{"compound": "the reaction Ti(N(CH3)2)2Cl2* → Ti(N(CH3)2)Cl2* + N(CH3)2* on Si-terminated C54-TiSi2(111)", "method": "rev-vdW-DF2", "TS Ti···N distance (bond cleavage) [angstrom]": 3.17, "transition-state imaginary-mode wavenumber with immobile slab atoms, sign dropped [cm⁻¹]": 109, "total net Bader charge of the adsorbed species in the TS geometry [e]": -0.99, "ZPE correction to E_a,fwd [eV]": -0.04}
{"compound": "scission of surface-bound Ti(NH2)I4 into surface-bound TiI4 and NH2 on the N/Ti termination of TiN(100)", "method": "rev-vdW-DF2", "TS Ti···N distance (bond cleavage) [angstrom]": 2.94, "transition-state imaginary-mode wavenumber with immobile slab atoms, sign dropped [cm⁻¹]": 130, "total net Bader charge of the adsorbed species in the TS geometry [e]": -1.12, "ZPE correction to E_a,fwd [eV]": -0.01}